formula  case  functional  remark  result
atomic O adsorbed on Ru(10-15)  -  rev-vdW-DF2  this method missed its lab check  formation energy with H2O(g) and H2(g) as reference states -0.78 eV
interstitial O in amorphous InGaZnO4 of low density (5.53 g/cm³)  at a site where it rests at charge 0 as a peroxide ion, with O bonded to Zn at 2.05 Å, Zn at 2.05 Å, Zn at 2.35 Å, and O bonded to Zn at 2.14 Å, In at 2.20 Å, In at 2.26 Å, Fermi level at the conduction band minimum, against ½O2  DFT (r2SCAN)  a learned potential made the glass; not checked against measurements, and a related check on crystals missed; one site in one model  formation energy in charge state 0 0.86 eV; formation energy in charge state -2 -0.79 eV
Cu(CH3)/Cu(111)  -  rev-vdW-DF2  this method missed its lab check  E_form (ref. Cu(s), CH4(g), H2(g)) 1.46 eV
TiHI3(ads) on Al3Ti(110) with Al termination  -  r²SCAN+rVV10//rev-vdW-DF2  the same calculation in rev-vdW-DF2 missed its lab check  E_form (ref. Ti(s), HI(g), H2(g)) -6.22 eV
F on O's site in amorphous In-Ga-Zn oxide (In:Ga:Zn = 1:3:2)  mean over sites, Fermi level at the conduction band minimum, against ½F2 and ½O2  DFT (r2SCAN)  a learned potential made the glass; not checked against measurements; some of its traps are shallow in r2SCAN, and may ionise in a larger cell  formation energy in charge state -1 0.62 eV
atomic O on F-precovered Ir(111) (11.6 F/nm²)  surface cell area 1.03 nm²  optB88-vdW//rev-vdW-DF2  the same calculation in rev-vdW-DF2 missed its lab check on clean surfaces  formation energy with H2O(g) and H2(g) as reference states 0.55 eV; E_ads − E_ads(clean surface), positive if weaker 0.15 eV
interstitial H in the Si4O5N2/Si(001) interface region  0.9 Å into the Si from interface 2, bonded to 1 N at charge +1, bonded to 1 Si at charge -1, Fermi level at the VBM of Si, against H2 molecules  DFT (r2SCAN)  one site in one model; its depth differs with its charge; not checked against measurements  defect formation energy in charge state -1 1.84 eV
substitutional fluorine impurity (F_O) in an amorphous oxide of In and Zn in the atomic ratio 5:1  site: O, original coordination: 3 In (2.04, 2.11, 2.15 Å), Fermi level: CBM, reference states: ½F2 and ½O2  hybrid DFT (HSE06)  a learned potential made the glass; not checked against measurements; one site in one model  formation energy in charge state +1 -1.74 eV
Mo(CH3NCH2)(N(CH3)2)3 adsorbed on Mo(110)  -  RPBE//rev-vdW-DF2  the same calculation in rev-vdW-DF2 missed its lab check  formation energy referenced to solid Mo and gas-phase CH4, NH3 and H2 9.92 eV
CH2NCH adsorbed on Si-terminated IrSi(011) (axes b < a < c)  -  RPBE//rev-vdW-DF2  the same calculation in rev-vdW-DF2 missed its lab check  formation energy relative to CH4(g), NH3(g) and H2(g) 3.46 eV
near-interfacial H_i defect in an a-HfO2/a-InGaZnO4 stack  1.3 Å inside a-HfO2 from interface 1, coordinated by 1 O (q = +1) or 2 Hf (q = -1), E_F = E_V of a-InGaZnO4, H2 molecule reference  HISS  one site in one model; includes a wider rearrangement of the stack; its depth differs with its charge; not checked against measurements  defect formation energy in charge state -1 4.62 eV
AlHCp adsorbed on Al-terminated Al3Ta(110)  -  r²SCAN+rVV10//rev-vdW-DF2  the same calculation in rev-vdW-DF2 missed its lab check  E_form (ref. Al(s), CH4(g), H2(g)) 5.45 eV